GGA-PBEsol predicts that rhombohedral PdRh$_{2}$NiY$_{4}$ (R$\bar{3}$m) has a compression modulus of 109 GPa.

r²SCAN gives Li3Pt4Ge (Im-3m) a compression modulus of 154 GPa.

HSE predicts that GePS (Pnma) has a calculated minimum direct band gap of 1.52 eV.

r²SCAN gives tetragonal ordered CsSn$_{0.5}$Ge$_{0.5}$ (I$\bar{4}$c2) (temperature: 300) a lattice thermal conductivity along the most conductive direction at room temperature (BTE, r2SCAN) of 0.21 W m-1 K-1, a κ$_{L}$ (avg., isotopically pure, 300 K, r2SCAN-BTE) of 0.19 W m-1 K-1, a r2SCAN BTE 4ph share of heat-carrying phonon scattering at room temperature of 15.0 %, a phonon mean free path at 50% cumulative lattice thermal conductivity at room temperature (BTE, r2SCAN) of 10.4 nm, an a-axis lattice thermal conductivity at room temperature (r2SCAN, phonon BTE) of 0.21 W m-1 K-1 and a lattice thermal conductivity along the b axis at room temperature (BTE, r2SCAN) of 0.21 W m-1 K-1.

r²SCAN+rVV10 gives trigonal Ir$_{3}$Rh$_{2}$AgSb$_{4}$Se$_{8}$ (P$\bar{3}$) a formation energy per atom of -0.45 eV atom⁻¹.

r²SCAN predicts that rhombohedral Sr$_{11}$O$_{8}$ (R$\bar{3}$m) (spin-orbit: if heavy) has an intrinsic (phonon-limited) resistivity along the easy transport direction at room temperature of 50.12 μΩ·cm, a maximum-to-minimum directional resistivity ratio of 64.22, a ρ$_{ph}$(77 K) from Ziman's formula (r2SCAN, with any SOC correction) of 13.98 μΩ·cm, a relative increase in electron-phonon resistivity with temperature at room temperature in r²SCAN (spin-orbit correction included, if any) of 0.358 % per K, an electron Drude lifetime τ$_{D}$ at room temperature from r2SCAN, with spin–orbit correction if any of 23.2 fs and a plasma energy ħω_p calculated with r2SCAN, including any SOC shift of 1.68 eV.

r²SCAN+rVV10 predicts that the (110) facet of tetragonal PtTe$_{4}$ (P4/m) has an E$_{surf}$ of 0.34 J/m2.

r²SCAN predicts that the (0001) facet of rhombohedral Hf$_{2}$InNa$_{2}$N$_{4}$F (R$\bar{3}$m) (remark: may be polar) has an E$_{surf}$ of 1.09 J/m2.